- tetragonal Rh4InSn6 (space group I-42m), (100) slab, 10.3-Å-thick slab: r²SCAN surface energy γ 1.3 J m-2
- trigonal Mg6Ir2Ag (space group P-3m1), (11-20) slab, 4.5-Å-thick slab: r²SCAN surface energy γ 0.9 J m-2